First-principles data

crystal; symmetry; system; theory; remark; energy of formation [eV]
WCr3; P4/mmm; neutral B interstitial, 32-atom cell, W-rich; r²SCAN+rVV10; doubtful: it includes the strain energy of another functional's geometry; 1.53
Fr2AsCl5; I4mm; neutral Cl vacancy (site 2 of 2), 32-atom cell, from the pure elements; DFT (PBEsol); -; 2.63
Ga₂In₃PAs₄; Cm, no. 8; neutral Ga_In (next to 2 As and 2 P), 30-atom supercell, referenced to the pure elements; DFT (PBEsol); -; -0.18
GeSi₂C₃; Cm, no. 8; neutral V_C (site 3 of 3), 54-atom supercell, referenced to the pure elements; MACE-MPA-0+D3(BJ) (machine-learned potential); -; 0.72